Calculated properties

[PBE] YAlO3 (No. 167), (11-20) facet, 8.0 Å film: surface formation energy = 1.22 J m-2